## the reaction NH2N* → NHN* + H* on Ru(0001)
optB88-vdW//rev-vdW-DF2 results
remark: not checked against measurements
reaction energy (each species adsorbed separately): 0.03 eV

## the reaction MoO(acac)2(OH)* → MoO2(acac)2* + H* on Mo(321), acac: acetylacetonate
RPBE//rev-vdW-DF2 results
remark: this method puts whole depositions too far uphill
reaction energy (each species adsorbed separately): -0.21 eV